Computed values

La-doped, O-deficient tetragonal HfO2 (P42/nmc) with La on 12.5% of cation sites and compensating vacancies on 3.12% of O sites, lattice-matched to the polar phase's (001) plane under -2% biaxial strain, own minimum-energy orientation, cation disorder from a single Hf28La4O62 SQS by LDA (remark: not checked against measurements; the tetragonal cell is distorted, and is tetragonal only on average) -> shortest lattice parameter of the pseudocubic cell 4.948 angstrom, intermediate pseudocubic lattice constant 5.107 angstrom, largest of the three pseudocubic cell lengths 5.185 angstrom
WSe2-MoSe2-WSe2 sandwich structure with AbA-CaC-AcA stacking order from bottom to top, anion positions in capital letters, lowest plane first, strained to remove the lattice mismatch by r²SCAN+rVV10 (remark: not checked against measurements) -> valence-band maximum (VBM) at Γ vs. vacuum above the slab -5.187 eV, contribution of layer 1 from the bottom to the valence band maximum 31 %, contribution of layer 2 from the bottom to the valence band maximum 50 %, contribution of layer 3 from the bottom to the valence band maximum 19 %, conduction band edge at K with respect to the vacuum level above the slab -3.970 eV, fraction of the CBM probability density in layer 1 from the bottom 0.00 %